When monoclinic Bi$_{2}$Te$_{5}$ (C2/m) is calculated with LDA, the frequency of the lowest Γ-point optical mode (negative values denote imaginary frequencies) is 26.33 cm-1.